Calculated properties

Si3N4 with an amorphous structure, one Kr atom, lowest-energy site in one cell, centered 2.64 Å from the nearest atom of the pristine glass, shortest contact Kr–N 2.82 Å; r2SCAN+rVV10 (remark: not checked against measurements; a learned potential made the glass); solution energy (from the free gas, negative if bound): 1.67 eV; zero-point correction to the solution energy: 0.03 eV
amorphous SiO2 (OH/Si = 1/6, modeled as Si36O75H6), one H2 molecule, most favorable site in one cell, center to nearest glass atom 2.58 Å before insertion, shortest contact after insertion 2.48 Å for H–H; PBE0-D3(BJ) on r2SCAN+rVV10 geometries (remark: not checked against measurements; the glass is a bond-switching model); solution energy (from the free gas, negative if bound): -0.14 eV
amorphous Si36F8O68 representing fluorosilicate glass (SiOF) with 7 at.% F, one Kr atom, lowest-energy site in one cell, centered 3.35 Å from the nearest atom of the pristine glass, shortest contact Kr–F 3.39 Å; r2SCAN+rVV10 (remark: not checked against measurements; the glass is a bond-switching model); solution energy (from the free gas, negative if bound): -0.27 eV; zero-point correction to the solution energy: 0.00 eV
orthorhombic TiSi2 (Fddd, #70), Ag-on-Ti substitution; PBEsol on r2SCAN geometries (remark: not checked against measurements); solution energy (against bulk Ag and bulk Ti): 3.42 eV
P-doped silica glass (PSG, atomic P/Si = 1/8, Si32P4O74 supercell), one H2 molecule, lowest-energy site in one cell, centered 3.02 Å from the nearest atom of the pristine glass, shortest contact H–O 2.79 Å; rev-vdW-DF2 on r2SCAN+rVV10 geometries (remark: not checked against measurements; the glass is a bond-switching model); solution energy (from the free gas, negative if bound): -0.17 eV
cubic Ir (Fm-3m, #225), He interstitial, lowest-energy site, relative to He gas; RPBE on rescaled r2SCAN geometries (remark: not checked against measurements); solution energy (without zero-point energy): 6.62 eV; solution energy (with zero-point energy from r2SCAN): 6.73 eV
Si40O40N18C10H14 model of amorphous SiOCN with 11 at.% hydrogen, one NH3 molecule, lowest-energy site in one cell, centered 2.18 Å from the nearest atom of the pristine glass, shortest contact N–H 2.12 Å; r2SCAN+rVV10 (remark: not checked against measurements; the glass is a bond-switching model); solution energy (from the free gas, negative if bound): -0.65 eV; zero-point correction to the solution energy: 0.06 eV
cubic Rh (Fm-3m, #225), one chlorine atom captured by a single vacancy, Cl coordination: 12 Rh, incl. E_f(vacancy), Cl source: HCl, H2 released; r²SCAN (remark: not checked against measurements); solution energy (without zero-point energy): 3.68 eV; solution energy (with zero-point energy): 3.66 eV
tetragonal MoSi2 (I4/mmm, #139), Al-on-Mo substitution; RPBE on r2SCAN geometries (remark: not checked against measurements; may not be converged with the cell's size); solution energy (against bulk Al and bulk Mo): 3.44 eV
cubic Al3Sc (Pm-3m, #221), N at a vacancy trap on the Al sublattice, N coordination: 3 Al + 2 Sc, incl. E_f(V_Al) vs. elemental Al, N source: NH3, H2 released; RPBE on rescaled r2SCAN geometries (remark: not checked against measurements); solution energy (without zero-point energy): 1.41 eV; solution energy (with zero-point energy from r2SCAN): 1.00 eV
cubic NiAl (Pm-3m, #221), O at a vacancy trap on the Ni sublattice, O with 4 Al and 1 Ni neighbors, incl. vacancy formation, μ_O from H2O with H2 released, μ_Ni from pure Ni; PBEsol on rescaled r2SCAN geometries (remark: not checked against measurements); solution energy (without zero-point energy): 1.69 eV; solution energy (with zero-point energy from r2SCAN): 1.45 eV
reduced-density amorphous SiO2, one Ne atom, lowest-energy site in one cell, centered 3.08 Å from the nearest atom of the pristine glass, shortest contact Ne–O 3.08 Å; PBE0-D3(BJ) on r2SCAN+rVV10 geometries (remark: not checked against measurements; the glass is a bond-switching model); solution energy (from the free gas, negative if bound): -0.08 eV